First-principles data

compound & space group & system & method & remark & result \\
\hline
Ta2C & P-3m1 & solute Mg atoms, chemical-potential range limited by precipitation of the pure elements or by vacancies forming spontaneously, without other compounds as competing phases & optB86b-vdW on r2SCAN geometries & not checked against measurements & Ta-rich equilibrium activation enthalpy of interstitial diffusion, with its most stable site as the zero of energy 7.66 eV; C-rich equilibrium activation enthalpy of interstitial diffusion, with its most stable site as the zero of energy 8.65 eV \\
Hf & P6_3/mmc & solute Fe atoms & DFT-r2SCAN & this method missed its lab check & equilibrium Ea for interstitial diffusion, from the ground-state site 1.22 eV \\
RhSi & Pnma & solute Sn atoms, chemical-potential range limited by precipitation of the pure elements or by vacancies forming spontaneously, without other compounds as competing phases & DFT-r2SCAN & not checked against measurements & Rh-rich equilibrium activation enthalpy of interstitial diffusion, with its most stable site as the zero of energy 5.98 eV; Si-rich equilibrium activation enthalpy of interstitial diffusion, with its most stable site as the zero of energy 4.29 eV \\
VN & P-6m2 & solute Ag atoms, chemical-potential range limited by precipitation of the pure elements or by vacancies forming spontaneously, without other compounds as competing phases & optB86b-vdW on r2SCAN geometries & not checked against measurements; this route is in doubt & V-rich equilibrium activation enthalpy of interstitial diffusion, with its most stable site as the zero of energy 9.47 eV; N-rich equilibrium activation enthalpy of interstitial diffusion, with its most stable site as the zero of energy 12.20 eV \\
W2C & P-31m & solute In atoms, chemical-potential range limited by precipitation of the pure elements or by vacancies forming spontaneously, without other compounds as competing phases & RPBE on r2SCAN geometries & not checked against measurements & W-rich equilibrium activation enthalpy of interstitial diffusion, with its most stable site as the zero of energy 6.05 eV; C-rich equilibrium activation enthalpy of interstitial diffusion, with its most stable site as the zero of energy 6.10 eV \\
MoN & Pnma & solute V atoms, chemical-potential range limited by precipitation of the pure elements or by vacancies forming spontaneously, without other compounds as competing phases & optB86b-vdW on r2SCAN geometries & not checked against measurements; the perfect host can distort, which makes this less sure; this route is in doubt & Mo-rich equilibrium activation enthalpy of interstitial diffusion, with its most stable site as the zero of energy 8.84 eV; N-rich equilibrium activation enthalpy of interstitial diffusion, with its most stable site as the zero of energy 9.92 eV \\
TaN & P-6m2 & dissolved Ga, rich limits set by the pure elements or spontaneous vacancies, ignoring other compounds & RPBE on r2SCAN geometries & not checked against measurements & Ta-rich equilibrium activation enthalpy of interstitial diffusion, with its most stable site as the zero of energy 8.85 eV; N-rich equilibrium activation enthalpy of interstitial diffusion, with its most stable site as the zero of energy 10.74 eV \\
TaC & Fm-3m & solute Ga atoms, chemical-potential range limited by precipitation of the pure elements or by vacancies forming spontaneously, without other compounds as competing phases & DFT-r2SCAN & not checked against measurements & Ta-rich equilibrium activation enthalpy of interstitial diffusion, with its most stable site as the zero of energy 8.56 eV; C-rich equilibrium activation enthalpy of interstitial diffusion, with its most stable site as the zero of energy 9.19 eV \\